DFT results

| Formula | Space group | Functional | Computed band gap [eV] |
|---|---|---|---|
| Cs2SrMg2S4 | C2/m, monoclinic | DD-RSH-CAM | 4.85 |